Simulation summary

An In atom (bonded to 5 O at 2.04 to 2.22 Å) (the higher in coupling of 2 such) in non-crystalline In<sub>2</sub>O<sub>3</sub> (sample 1, generated by quenching, no defect introduced) was studied in r2SCAN with semicore states (remark: such values missed their lab check, which had only other elements; a learned potential made the glass), where its ¹¹⁵In nuclear quadrupole coupling constant (C_Q) equals 197 MHz.
the gas-phase dissociative electron attachment e⁻ + Au(CNMe) → Au⁻ + CNMe (CNMe: methyl isocyanide) was studied in ωB97M-V//ωB97X-D3(BJ) (remark: not checked against measurements), where its thermochemical threshold at 0 K equals -1.03 eV.